First-principles data

| Crystal | Space group | Functional | Remark | Enthalpy of formation [eV per atom] |
|---|---|---|---|---|
| Pt4Se5Te3 | #156 | r²SCAN | doubtful: it includes the strain energy of another functional's geometry | -0.40 |
| NbWS3Se | P3m1 | MACE-MPA-0 (machine-learned potential) | doubtful: it includes the strain energy of another functional's geometry | -0.82 |
| LuMn6Pb6 | #191 | GGA-PBE | - | 0.25 |
| Sr2TiSnO6 | #123 | GGA-PBE | - | -2.66 |
| Pb4SSe2Te | #12 | RPBE | doubtful: it includes the strain energy of another functional's geometry | -0.52 |
| Ta4NiAl11 | #21 | GGA-PBE | doubtful: it includes the strain energy of another functional's geometry | -0.28 |
| InGaAl5As7 | Cm | PET-OMat-S (machine-learned potential) | - | -0.42 |
| HfWO5 | #107 | vdW-DF | - | -2.77 |